Computed values

RPBE//rev-vdW-DF2 predicts that atomic I adsorbed on Si-terminated NbSi2(10-12) precovered with 7.8 CH3O per nm² (1.53 nm² cell) (remark: the same calculation in rev-vdW-DF2 missed its lab check on clean surfaces; the surface itself rearranges) has an E_ads (negative if bound) of -0.86 eV and an adsorption energy penalty vs. the clean surface (positive = weaker binding) of 1.39 eV.
RPBE//rev-vdW-DF2 gives Si₂H₆* on NiSi(010) (Ni/Si termination, cell with b < a < c) (remark: the same calculation in rev-vdW-DF2 missed its lab check; an adsorbate has partly split) an E_ads (negative if bound) of -0.55 eV and a formation energy referenced to gas-phase SiH₄ and H₂ of -0.43 eV.
optB88-vdW//rev-vdW-DF2 predicts that CH₃F(ads) on HfSi(210) (Si-term., b < c < a) (remark: the same calculation in rev-vdW-DF2 missed its lab check) has an E_ads (negative if bound) of -0.66 eV and a formation energy taking CH₄(g), HF(g) and H₂(g) as reference states of 0.41 eV.
rev-vdW-DF2 predicts that SiH₃CH₃ on Si-terminated C54 TiSi₂(111) with preadsorbed N(CH₃)₂ (3.7 nm⁻²) (1.36 nm² cell) (remark: this method missed its lab check on clean surfaces) has an E_ads (negative if bound) of -0.30 eV.
rev-vdW-DF2//r2SCAN+rVV10 gives HBr on the fully Ge–H terminated Ge(111) surface (coverage 0.80 per nm², intact) (remark: not checked against measurements) an adsorption energy E_ads (negative = exothermic) of -0.15 eV.
r2SCAN+rVV10 in VASP gives TaCl₅ on clean Pt(111) (coverage 0.94 per nm², intact) (remark: this method missed its lab check) an adsorption energy E_ads (negative = exothermic) of -2.24 eV.
optB88-vdW//rev-vdW-DF2 predicts that Cl adatom on Ni-terminated δ-Ni₂Si(100) (b < a < c setting) with 5.7 SiCl nm⁻² preadsorbed (1.05 nm² cell) (remark: the same calculation in rev-vdW-DF2 missed its lab check on clean surfaces; the layer rearranges into a higher form than its reference, and a lower one may exist) has an E_ads (negative if bound) of -3.15 eV and an adsorption energy penalty vs. the clean surface (positive = weaker binding) of 0.35 eV.
optB88-vdW//rev-vdW-DF2 predicts that ScBr₃ on the Al/Sc-terminated (111) surface of Al₃Sc at an initial CH₃ coverage of 8.6 nm⁻² (1.16 nm² cell) (remark: the same calculation in rev-vdW-DF2 missed its lab check on clean surfaces; the layer rearranges into a higher form than its reference, and a lower one may exist) has an E_ads (negative if bound) of -1.79 eV.
rev-vdW-DF2 gives RuCl₃ on Al/Ru-terminated RuAl(110) (remark: this method missed its lab check; some starts fell apart, so it may be short-lived) an E_ads (negative if bound) of -4.99 eV and a formation energy relative to Ru(s), HCl(g) and H₂(g) of -2.27 eV.
HSE06-D3//r2SCAN+rVV10 predicts that MoCl5 adsorbed on bare monoclinic HfO2(001) (coverage 0.95 per nm², intact) (remark: not checked against measurements; the surface is metastable, as it has a lower form) has an adsorption energy E_ads (negative = exothermic) of -3.98 eV.
RPBE//rev-vdW-DF2 gives WF₆ adsorbed on the silicon-terminated (112) face of tetragonal WSi₂ already covered with 6.4 chlorine atoms per square nanometer (1.24 nm² cell) (remark: the same calculation in rev-vdW-DF2 missed its lab check on clean surfaces; the surface itself rearranges; the layer has a lower arrangement that the search missed; may include a further rebuilding of the surface) an E_ads (negative if bound) of 0.24 eV.
HSE06-D3//r2SCAN+rVV10 gives CF₂ on fluorinated α-Al₂O₃(11̄02) with 8.2 nm⁻² terminal F and 8.2 nm⁻² bridging F (coverage 0.82 per nm², intact) (remark: not checked against measurements; the surface is metastable, as it has a lower form; a bond of the surface opens) an adsorption energy E_ads (negative = exothermic) of -1.48 eV.
r2SCAN+rVV10//rev-vdW-DF2 predicts that O₂ adsorbed on a (211) iridium surface already carrying 1.6 ethylcyclopentadienyl ligands per square nanometer (1.82 nm² cell) (remark: the same calculation in rev-vdW-DF2 missed its lab check on clean surfaces; an adsorbed state may be short-lived; only a state on top of the layer, and a chemisorbed one may have been missed; it may split as it lands) has an E_ads (negative if bound) of -0.15 eV.
ωB97M-V//r2SCAN+rVV10 predicts that SiMe3Cl adsorbed on Si(111), with one OH on each top Si atom (coverage 0.87 per nm², intact) (remark: not checked against measurements; an idealized termination) has an adsorption energy E_ads (negative = exothermic) of -0.44 eV.
HSE06-D3//r2SCAN+rVV10 predicts that CoCp(CO)2 adsorbed on a free monolayer of MoS2, with one top S in 16 missing (coverage 0.72 per nm², intact) (remark: not checked against measurements; at best metastable, as a reacted form is lower in r2SCAN+rVV10) has an adsorption energy E_ads (negative = exothermic) of -0.80 eV.
HSE06-D3//r2SCAN+rVV10 gives CF₂ on the AlN(101̄0) surface, terminated by F on the outermost Al and H on the outermost N, one per atom (coverage 1.08 per nm², intact) (remark: not checked against measurements; at best metastable, as a reacted form is lower in r2SCAN+rVV10) an adsorption energy E_ads (negative = exothermic) of -0.38 eV.
RPBE//rev-vdW-DF2 gives Ru(tmm)(CO)3 adsorbed on Ru(10-15) precovered with 11.8 H per nm² (1.69 nm² cell, tmm: trimethylenemethane) (remark: the same calculation in rev-vdW-DF2 missed its lab check on clean surfaces; a ligand is bound by another atom than usual) an E_ads (negative if bound) of -0.37 eV.
ωB97M-V//r2SCAN+rVV10 predicts that SiHCl₃ adsorbed on bare rutile-phase SnO₂(110) (coverage 0.78 per nm², intact) (remark: not checked against measurements; depends on the slab's thickness; at best metastable, as a reacted form is lower in r2SCAN+rVV10) has an adsorption energy E_ads (negative = exothermic) of -1.21 eV.
RPBE-D3//r2SCAN+rVV10 predicts that octafluorocyclobutane adsorbed on bare In0.5Ga0.5As(110) (coverage 0.69 per nm², intact) (remark: the same calculation in r2SCAN+rVV10 missed its lab check; the alloy is an ordered stand-in) has an adsorption energy E_ads (negative = exothermic) of -0.20 eV.
rev-vdW-DF2 predicts that MoF₆ adsorbed on the silicon-terminated (112) face of tetragonal MoSi₂ already covered with 7.3 hydrogen atoms per square nanometer (1.24 nm² cell) (remark: this method missed its lab check on clean surfaces; the layer rearranges into a higher form than its reference, and a lower one may exist; a ligand has nearly left the adsorbed molecule) has an E_ads (negative if bound) of -2.05 eV and an adsorption energy penalty vs. the clean surface (positive = weaker binding) of 0.42 eV.
rev-vdW-DF2//r2SCAN+rVV10 predicts that OH adsorbed on bare 4H-SiC(11-20) (coverage 0.93 per nm², intact) (remark: the same calculation in r2SCAN+rVV10 missed its lab check) has an adsorption energy E_ads (negative = exothermic) of -4.35 eV.
r2SCAN+rVV10//rev-vdW-DF2 predicts that AlH(CH3)2 adsorbed on Al-terminated θ-CuAl2(001) precovered with 2.2 Me-amd per nm² (1.83 nm² cell, Me-amd: N,N'-dimethylacetamidinate) (remark: the same calculation in rev-vdW-DF2 missed its lab check on clean surfaces; the layer has a lower arrangement that the search missed) has an E_ads (negative if bound) of -2.22 eV.
HSE06-D3//r2SCAN+rVV10 gives CHF3 adsorbed on bare wurtzite ZnO(10-10) (coverage 0.75 per nm², intact) (remark: not checked against measurements) an adsorption energy E_ads (negative = exothermic) of -0.47 eV.
r2SCAN+rVV10 predicts that HfCp(NMe2)3 adsorbed on bare Ta(110) (coverage 0.81 per nm², intact) (remark: this method missed its lab check; partly dissociated, with a bond stretched by over 18%) has an adsorption energy E_ads (negative = exothermic) of -3.87 eV.